Calculated properties

With PBE+D3(BJ), we obtain for WSSe (P-3m1) (+2% uniaxial strain along [11-20]) (remark: doubtful) a mean electron effective mass of 0.53 m_e.